DFT results

TiNiCo2 (No. 123) was studied in PBEsol+DMFT, where its largest lasting moment of a d shell in the paramagnet equals 0.360 μB, its largest instantaneous moment of a d shell equals 1.616 μB and its mass enhancement of the quasiparticles equals 1.637.

Within PBEsol+DMFT, TaMo2B2 (No. 127) (biaxial ε∥ = +0.8%, (001) plane) is found to have a largest lasting moment of a d shell in the paramagnet of 0.082 μB, a largest instantaneous moment of a d shell of 1.708 μB and a mass enhancement of the quasiparticles of 1.057.

VAu5Ag2 (I4/mmm) was studied in PBEsol+DMFT, where its largest lasting moment of a d shell in the paramagnet equals 3.135 μB and its largest instantaneous moment of a d shell equals 3.346 μB.

Y5Rh2O12 (C2/m) (at 8 GPa) was studied in PBEsol+DMFT, where its largest lasting moment of a d shell in the paramagnet equals 0.842 μB, its largest instantaneous moment of a d shell equals 1.532 μB and its mass enhancement of the quasiparticles equals 2.262.